{"formula": "Fe4N3", "sg": "I4/mmm", "case": "alternating spin-up and spin-down (100) planes", "xc": "rMS-RPBEl", "mean density of states in a window of roughly ±0.4 eV centred on EF [states/eV per atom]": 0.791, "maximum local spin moment [Bohr magnetons]": 2.086}
{"formula": "NiV6P", "sg": "P3", "xc": "r²SCAN", "mean density of states in a window of roughly ±0.4 eV centred on EF [states/eV per atom]": 1.033, "energy relative to the Pm-3 ordering [meV/atom]": -16.98}
{"formula": "In4Al2NSb5", "sg": "Pm", "xc": "PBEsol+D3(BJ)", "mean density of states in a window of roughly ±0.4 eV centred on EF [states/eV per atom]": 0.168}
{"formula": "Ti5Cr3C2N2", "sg": "C2", "xc": "PBEsol", "mean density of states in a window of roughly ±0.4 eV centred on EF [states/eV per atom]": 0.748, "electron spin polarization in an energy window around EF [%]": 4.51, "maximum local spin moment [Bohr magnetons]": 0.788}
{"formula": "Co6InO8", "sg": "Fm-3m", "xc": "PBEsol+SOC", "mean density of states in a window of roughly ±0.4 eV centred on EF [states/eV per atom]": 1.064, "maximum local spin moment [Bohr magnetons]": 1.116, "largest single-atom μ_orb (magnitude) [Bohr magnetons]": 0.137}
{"formula": "NbMnAl", "sg": "P63/mmc", "case": "spins ferromagnetic", "xc": "MS0", "mean density of states in a window of roughly ±0.4 eV centred on EF [states/eV per atom]": 0.566, "electron spin polarization in an energy window around EF [%]": -3.27, "maximum local spin moment [Bohr magnetons]": 3.130}
{"formula": "In3Ag13", "sg": "Amm2", "case": "uniaxial strain ∥ [100]: +2%", "xc": "r²SCAN+SOC", "mean density of states in a window of roughly ±0.4 eV centred on EF [states/eV per atom]": 0.279}
{"formula": "C18H8N4Te2", "sg": "C2/m", "xc": "rVV10", "mean density of states in a window of roughly ±0.4 eV centred on EF [states/eV per atom]": 0.152}
{"formula": "Sn5Ge10Pb", "sg": "P3m1", "xc": "SG4", "mean density of states in a window of roughly ±0.4 eV centred on EF [states/eV per atom]": 0.149}
{"formula": "Sc4Pd4SnPb", "sg": "P4/mnc", "xc": "PBEsol", "mean density of states in a window of roughly ±0.4 eV centred on EF [states/eV per atom]": 0.516, "energy relative to the P4/m ordering [meV/atom]": 0.663}
{"formula": "RuCoMn3Ge3", "sg": "P6322", "xc": "PBEsol", "mean density of states in a window of roughly ±0.4 eV centred on EF [states/eV per atom]": 0.879, "electron spin polarization in an energy window around EF [%]": -35.35, "maximum local spin moment [Bohr magnetons]": 3.008}
{"formula": "HgPbTe2", "sg": "C2/m", "case": "-2.4% biaxial strain parallel to (010)", "xc": "r²SCAN", "mean density of states in a window of roughly ±0.4 eV centred on EF [states/eV per atom]": 0.299, "elastic strain energy [meV/atom]": 6.437, "mean biaxial stress (tension positive) [GPa]": -1.339}
{"formula": "TaZr2HfSe8", "sg": "P2/m", "case": "+2.4% strain along [100], no Poisson relaxation", "xc": "rev-vdW-DF2", "mean density of states in a window of roughly ±0.4 eV centred on EF [states/eV per atom]": 0.328, "elastic strain energy [meV/atom]": 4.867, "tension-positive uniaxial stress [GPa]": 2.699}
{"formula": "TiTa2SiC4", "sg": "P3m1", "case": "ordering with P3m1 symmetry, 10% of pairs unlike", "xc": "HSE06", "remark": "doubtful: the average over energy may be far from the value at the Fermi level itself, and can even change the other way", "mean density of states in a window of roughly ±0.4 eV centred on EF [states/eV per atom]": 0.247}
{"formula": "Pd5Fe2", "sg": "C2/c", "xc": "r²SCAN", "mean density of states in a window of roughly ±0.4 eV centred on EF [states/eV per atom]": 0.686, "electron spin polarization in an energy window around EF [%]": -62.60, "maximum local spin moment [Bohr magnetons]": 3.397}
{"formula": "MnAu2Al", "sg": "Pmmm", "case": "on the lattice of MnAu2Ga", "xc": "TM", "mean density of states in a window of roughly ±0.4 eV centred on EF [states/eV per atom]": 0.465, "maximum local spin moment [Bohr magnetons]": 3.732}
{"formula": "Ti6Co5", "sg": "Immm", "case": "same cell size and shape as Co5Al6", "xc": "r²SCAN+rVV10", "mean density of states in a window of roughly ±0.4 eV centred on EF [states/eV per atom]": 1.026}
{"formula": "CoAl2SO8", "sg": "Cmmm", "case": "+1.6% biaxial strain in the (001) plane, other dimensions held", "xc": "r²SCAN-L", "mean density of states in a window of roughly ±0.4 eV centred on EF [states/eV per atom]": 0.155, "electron spin polarization in an energy window around EF [%]": -68.48, "maximum local spin moment [Bohr magnetons]": 0.672}
{"formula": "CoTa", "sg": "Pmma", "xc": "HSEsol+SOC", "mean density of states in a window of roughly ±0.4 eV centred on EF [states/eV per atom]": 0.702}
{"formula": "Pb4GeSi7", "sg": "P3m1", "case": "at 2 GPa", "xc": "LAK", "remark": "doubtful: the cell's symmetry or starting geometry may have kept it from a lower structure", "mean density of states in a window of roughly ±0.4 eV centred on EF [states/eV per atom]": 0.389}
{"formula": "U4Te3O4", "sg": "I4/mmm", "case": "+3% uniaxial strain along [001]", "xc": "r²SCAN", "remark": "doubtful", "mean density of states in a window of roughly ±0.4 eV centred on EF [states/eV per atom]": 0.924, "electron spin polarization in an energy window around EF [%]": 99.00}
{"formula": "CoIr9Ru2", "sg": "P4/mmm", "case": "-1% biaxial strain parallel to (100)", "xc": "optPBE-vdW", "mean density of states in a window of roughly ±0.4 eV centred on EF [states/eV per atom]": 0.984, "electron spin polarization in an energy window around EF [%]": -0.12}
{"formula": "In6S2Te7", "sg": "C2/m", "xc": "LDA", "remark": "doubtful: it relaxed to a cell whose proportions differ from the given one's by over 8%", "mean density of states in a window of roughly ±0.4 eV centred on EF [states/eV per atom]": 0.320}
{"formula": "Mn2NbZr", "sg": "I41/amd", "case": "ISPIN = 1", "xc": "PBEsol", "mean density of states in a window of roughly ±0.4 eV centred on EF [states/eV per atom]": 0.890, "energy referenced to the solution from a ferromagnetic initial guess [meV per Mn atom]": 2.76}
{"formula": "IrCu2Mn3Si6", "sg": "C2/m", "xc": "r²SCAN", "mean density of states in a window of roughly ±0.4 eV centred on EF [states/eV per atom]": 0.457, "GH [GPa]": 61.89, "E_VRH [GPa]": 169.6, "Poisson's ratio from the Hill-averaged bulk and shear moduli": 0.370, "longitudinal acoustic velocity (polycrystalline average) [km s⁻¹]": 6.168, "transverse sound velocity vt of the polycrystalline aggregate [km s⁻¹]": 2.802}
{"formula": "SnSi5CGe5", "sg": "P3m1", "xc": "GFN1-xTB (tight binding)", "mean density of states in a window of roughly ±0.4 eV centred on EF [states/eV per atom]": 0.145}
{"formula": "molybdenum", "sg": "I4/mmm", "xc": "PBEsol", "mean density of states in a window of roughly ±0.4 eV centred on EF [states/eV per atom]": 0.962}
{"formula": "Ni6UGe6", "sg": "P6/mmm", "xc": "PBEsol", "mean density of states in a window of roughly ±0.4 eV centred on EF [states/eV per atom]": 1.024, "electron spin polarization in an energy window around EF [%]": 34.39, "GH [GPa]": 54.24, "E_VRH [GPa]": 146.4, "single-crystal elastic constant C11 [GPa]": 218.7, "single-crystal elastic constant C12 [GPa]": 132.7}
{"formula": "C4N5S3", "sg": "P-1", "case": "+2% biaxial strain in the (100) plane, other dimensions held", "xc": "LDA", "mean density of states in a window of roughly ±0.4 eV centred on EF [states/eV per atom]": 0.188}
{"formula": "As2Ir2O7", "sg": "Fd-3m", "xc": "PBEsol", "mean density of states in a window of roughly ±0.4 eV centred on EF [states/eV per atom]": 0.328}
{"formula": "CuLa4O7", "sg": "C2/m", "case": "+1.6% strain along [100], no Poisson relaxation", "xc": "r²SCAN", "mean density of states in a window of roughly ±0.4 eV centred on EF [states/eV per atom]": 0.064, "elastic strain energy [meV/atom]": 2.266, "tension-positive uniaxial stress [GPa]": 3.289}
{"formula": "InPdZrLi", "sg": "P-43m", "xc": "PBEsol", "mean density of states in a window of roughly ±0.4 eV centred on EF [states/eV per atom]": 0.310}